| formula | symmetry | case | functional | remark | result |
|---|---|---|---|---|---|
| reaction acac* → CH3C(CH)O* + CH3CO* on Ir(211) | - | acac: acetylacetonate | RPBE//rev-vdW-DF2 | not checked against measurements | energy of reaction with all species adsorbed separately -0.72 eV |
| acetic acid adsorbed on bare θ-TaN(0001), ending in Ta | - | coverage 1.12 per nm², reacted: split into C2H3O (on Ta), O (on Ta) and H (on Ta), 1 C-O and 1 O-H bonds opened | vdW-DF2 | the same calculation in r2SCAN+rVV10 missed its lab check; the surface is metastable, as it has a lower form; other products may be lower | reactive adsorption energy relative to the gas-phase molecule (negative = exothermic) -6.17 eV |
| gaseous Co(OMe)2 | - | name: dimethoxocobalt | ωB97X-D3(BJ) | - | Hirshfeld charge on Co 0.49 e; Hirshfeld q(OMe) per ligand -0.25 e; Hirshfeld spin population on the Co atom 2.58; Hirshfeld spin population of each OMe group 0.21 |
| a-ScSi | - | quenched from the melt | PBEsol | a learned potential made the glass | closest Sc···Sc contact 2.61 Å; minimum Sc–Si interatomic distance 2.45 Å; closest Si···Si contact 2.28 Å |
| the gas-phase dissociation HfCpMe⁺ → HfCp⁺ + CH3 | - | - | ωB97M-V//ωB97X-D3(BJ) | not checked against measurements; a ground state's spin is unsure; spin-contaminated | dissociation energy D_0 3.02 eV |
| 4H-SiC | P63mc, hexagonal | interstitial chromium atom | r²SCAN with HSE06 band edges | a lower state may be missing | E_ZPL (electron capture, initial charge +2) 1.93 eV; relaxation energy E_rel (electron capture, initial charge +2) 0.30 eV; mean energy of the phonons coupled to electron capture by a center of charge +2 95 meV; lower limit on the Huang–Rhys factor for electron capture by a center of charge +2 3.1; classical ΔEb for nonradiative electron capture at charge +2 2.25 eV; PL FWHM (300 K, electron capture, initial charge +2) 0.41 eV |
| interstitial O in amorphous InGaZnO4 (cooled at 3 K/ps) | - | at a site where it rests at charge 0 as a peroxide ion, with O bonded to Zn at 2.05 Å, In at 2.24 Å, In at 2.26 Å, and O bonded to In at 2.13 Å, In at 2.17 Å, Fermi level at the conduction band minimum, against ½O2 | HSE06 | a learned potential made the glass; not checked against measurements, and a related check on crystals missed; one site in one model; includes a lasting rearrangement of the glass | formation energy at charge -2 -0.86 eV |
| wurtzite ZnO | P63mc, hexagonal | interstitial lithium atom, direction-averaged, q = +1, n_def = 1e20 cm⁻³, carrier-phonon scattering not included | PBEsol (partly with r²SCAN force constants) + T-matrix and Boltzmann transport | the same calculation in r2SCAN missed its lab check on dopants that give free carriers; the defect's scattering is probably a little low | lattice thermal conductivity κL at 300 K for a boundary mean free path of 20 nm 8.64 W m-1 K-1; lattice thermal conductivity κL at 300 K for a boundary mean free path of 100 nm 15.9 W m-1 K-1; lattice thermal conductivity κL at 300 K for a boundary mean free path of 1000 nm 26.2 W m-1 K-1 |
| gas-phase reaction WOCl3 → WOCl2 + Cl | - | - | r²SCAN-D4//PBE0-D3(BJ) | a ground state's spin is unsure | 298 K enthalpy of reaction 376.7 kJ/mol |
| gaseous MoCl2(OH)⁺ | - | triplet, cation of: dichloro(hydroxo)molybdenum | r²SCAN-D4//ωB97X-D3(BJ) | the singlet is spin-contaminated, so the true gap is probably about twice this | singlet–triplet electronic energy gap (ES − ET) 0.22 eV |
| gaseous Mo(PMe3)2 | - | name: bis(trimethylphosphine)molybdenum | PBE0-D3(BJ)//ωB97X-D3(BJ) | not checked against measurements | first vertical ionization energy 3.77 eV; IP_ad 3.70 eV |
| amorphous In-Ga-Zn oxide (In:Ga:Zn = 3:1:1) | - | O atom (bonded to 3 In and 1 Zn at 1.99 to 2.35 Å), defect-free, quenched sample 2 | HSE06 on r²SCAN geometries | such values missed their lab check; a learned potential made the glass | electric quadrupole coupling constant C_Q of the O-17 nucleus 3.70 MHz |